Calculations on Sr4CaO5 (I4/m) with the study of doping limits (r²SCAN+rVV10, against HSE06's band edges) yield an n-type doping limit below the CBM of -0.17 eV and a p-type doping limit relative to the valence band maximum of 0.14 eV.

With r2SCAN, we obtain for Fe2Ge (P-62m) a formation energy from the elements of 0.04 eV atom⁻¹.